Calculated properties

We ran PBEsol+DMFT on Rh2Ga2Ge (P-3m1) and found that its largest lasting moment of a d shell in the paramagnet is 0.065 μB, its largest instantaneous moment of a d shell is 1.167 μB and its mass enhancement of the quasiparticles is 1.062.
When 1T-niobium(IV) selenide (#164) is calculated with PBEsol+DMFT, the largest lasting moment of a d shell in the paramagnet is 0.179 μB, the largest instantaneous moment of a d shell is 1.714 μB and the mass enhancement of the quasiparticles is 1.139.
We ran PBEsol+DMFT on orthorhombic ordered MnSn0.5Si0.5 (#65) and found that its largest lasting moment of a d shell in the paramagnet is 1.053 μB, its largest instantaneous moment of a d shell is 2.178 μB and its mass enhancement of the quasiparticles is 2.236.
When CuPtF6 (R-3) is calculated with PBEsol+DMFT, the largest lasting moment of a d shell in the paramagnet is 0.950 μB and the largest instantaneous moment of a d shell is 0.985 μB.
We ran PBEsol+DMFT on tetragonal TiCdCu2S4 (#121) (-1% [100] uniaxial strain) and found that its largest lasting moment of a d shell in the paramagnet is 0.029 μB and its largest instantaneous moment of a d shell is 1.476 μB.
When D03 Fe3Ga (Fm-3m) is calculated with PBEsol+DMFT, the largest lasting moment of a d shell in the paramagnet is 2.352 μB and the largest instantaneous moment of a d shell is 2.629 μB.
We ran PBEsol+DMFT on orthorhombic AgTi (#51) ((010) in-plane biaxial strain of -2.4%) and found that its largest lasting moment of a d shell in the paramagnet is 0.711 μB, its largest instantaneous moment of a d shell is 1.805 μB and its mass enhancement of the quasiparticles is 1.708.
We ran PBEsol+DMFT on tetragonal AgCuNi6Co4 (#139) and found that its largest lasting moment of a d shell in the paramagnet is 1.179 μB, its largest instantaneous moment of a d shell is 1.722 μB and its mass enhancement of the quasiparticles is 2.739.
When trigonal V2PbSrO8 (#147) is calculated with PBEsol+DMFT, the largest lasting moment of a d shell in the paramagnet is 0.000 μB and the largest instantaneous moment of a d shell is 1.478 μB.
When tetragonal NiNa2Br5 (#107) is calculated with PBEsol+DMFT, the largest lasting moment of a d shell in the paramagnet is 1.047 μB and the largest instantaneous moment of a d shell is 1.406 μB.
We ran PBEsol+DMFT on tetragonal Ti2LaSrO6 (#121) and found that its largest lasting moment of a d shell in the paramagnet is 0.188 μB, its largest instantaneous moment of a d shell is 1.264 μB and its mass enhancement of the quasiparticles is 1.378.
We ran PBEsol+DMFT on tetragonal Ni4Pd (#87) and found that its largest lasting moment of a d shell in the paramagnet is 0.412 μB, its largest instantaneous moment of a d shell is 1.043 μB and its mass enhancement of the quasiparticles is 2.559.
When trigonal Ti5ZrN6 (#164) is calculated with PBEsol+DMFT, the largest lasting moment of a d shell in the paramagnet is 0.085 μB, the largest instantaneous moment of a d shell is 1.423 μB and the mass enhancement of the quasiparticles is 1.161.
When tetragonal GaZn2V (#123) is calculated with PBEsol+DMFT, the largest lasting moment of a d shell in the paramagnet is 0.318 μB, the largest instantaneous moment of a d shell is 1.971 μB and the mass enhancement of the quasiparticles is 1.362.
When trigonal Ti2Hf2C (#164) is calculated with PBEsol+DMFT, the largest lasting moment of a d shell in the paramagnet is 0.165 μB, the largest instantaneous moment of a d shell is 1.690 μB and the mass enhancement of the quasiparticles is 1.175.
We ran PBEsol+DMFT on tetragonal InFeMn2 (#123) and found that its largest lasting moment of a d shell in the paramagnet is 2.911 μB and its largest instantaneous moment of a d shell is 3.234 μB.
When trigonal W2TiCN2 (#156) is calculated with PBEsol+DMFT, the largest lasting moment of a d shell in the paramagnet is 0.159 μB, the largest instantaneous moment of a d shell is 1.498 μB and the mass enhancement of the quasiparticles is 1.131.
We ran PBEsol+DMFT on HfRuC (P-62m) and found that its largest lasting moment of a d shell in the paramagnet is 0.098 μB, its largest instantaneous moment of a d shell is 1.509 μB and its mass enhancement of the quasiparticles is 1.100.
We ran PBEsol+DMFT on hexagonal CrC2 (#191) (remark: not the ground state) and found that its largest lasting moment of a d shell in the paramagnet is 2.961 μB and its largest instantaneous moment of a d shell is 3.353 μB.
We ran PBEsol+DMFT on tetragonal SnNbZr (#139) and found that its largest lasting moment of a d shell in the paramagnet is 0.094 μB, its largest instantaneous moment of a d shell is 1.729 μB and its mass enhancement of the quasiparticles is 1.064.
We ran PBEsol+DMFT on tetragonal CuCaO2 (#123) (+1.5% [110] uniaxial strain) and found that its largest lasting moment of a d shell in the paramagnet is 0.242 μB, its largest instantaneous moment of a d shell is 0.793 μB and its mass enhancement of the quasiparticles is 2.102.
We ran PBEsol+DMFT on monoclinic Sn2MoHfS8 (#12) and found that its largest lasting moment of a d shell in the paramagnet is 1.192 μB and its largest instantaneous moment of a d shell is 2.050 μB.
When tetragonal Pb2Ru (#140) (at 6 GPa) is calculated with PBEsol+DMFT, the largest lasting moment of a d shell in the paramagnet is 0.175 μB, the largest instantaneous moment of a d shell is 1.481 μB and the mass enhancement of the quasiparticles is 1.197.
We ran PBEsol+DMFT on tetragonal Pt2RhSc (#123) and found that its largest lasting moment of a d shell in the paramagnet is 0.119 μB, its largest instantaneous moment of a d shell is 1.217 μB and its mass enhancement of the quasiparticles is 1.077.